First-principles data

* Zr5C4(10-11) slab (R-3m), 8.6 Å film: PET-OMAD-S (machine-learned potential) surface energy per unit area 3.03 J/m2